| formula | case | functional | remark | average site energy over all O sites, referenced to the lowest-energy configuration found, q = +1 [eV] | std. dev. of E over all O sites, charge state +1 [eV] |
|---|---|---|---|---|---|
| interstitial H in amorphous Sn-Zn oxide (Sn:Zn = 1:1) | 155-atom sample no. 1 | r2SCAN meta-GGA | a learned potential made the glass; not checked against measurements | 0.94 | 0.41 |